crystal, functional, interface energy [J/m²]
Lu on SiGe(110), r2SCAN, -2.49
In/Si(111), r2SCAN, 0.419
VSi2 on BeTe(110), r2SCAN, 1.83
Pt/GaP(110), r2SCAN, -0.852